Calculated properties

MgZnSi2N4 (space group Pc) | GGA-PBEsol | mean atomic volume: 10.4 A^3/atom
Hf2W3N5 (space group I4/mmm) | GGA-PBE | E_f: -0.59 eV/atom
PtS2, sheet, +1.2% biaxial strain in its plane | GGA-PBE | calculated E_g^dir: 1.814 eV
CdZnF₄ (cadmium zinc fluoride) (space group Cmmm, #65), external pressure of 12 GPa | PET-MAD-S 1.6+D3(BJ) (machine-learned potential) (remark: without LO-TO splitting) | highest phonon wavenumber at q = 0 (without LO–TO splitting): 592 cm^-1